DFT results

We ran HSE06 (partly with r2SCAN force constants) + T-matrix and Boltzmann transport on a Sc dopant on a C site in 4H-SiC (P6_3mc) (4H polytype, Sc on the hexagonal C site and relaxed off it, resembling an interstitial next to a vacancy, q = +3, 2 unpaired electrons, carrier scattering excluded, averaged over directions) (remark: the same calculation in r2SCAN missed its lab check on dopants that give free carriers; the defect's scattering is probably a little low; leaves out scattering by the defect's spin or reorientation; from a small supercell, whose images affect the defect strongly) and found that its phonon thermal conductivity at 300 K and a defect density of 1 × 10¹⁷ cm⁻³ is 467 W/mK, its 300 K lattice thermal conductivity at a defect density of 1E18 cm-3 is 434 W/mK, its phononic thermal conductivity at 300 K with 1 × 10¹⁹ defects per cubic centimetre is 312 W/mK and its phononic thermal conductivity at 300 K with 1 × 10²⁰ defects per cubic centimeter is 149 W/mK. We ran r2SCAN-D4//ωB97X-D3(BJ) on the gas-phase ligand exchange Ru(acac)2(CO)2 + Al(CH3)3 → Ru(acac)(CH3)(CO)2 + Al(acac)(CH3)2 (acac: acetylacetonate) (remark: not checked against measurements) and found that its ΔH_rxn at 298 K is -140.4 kJ/mol.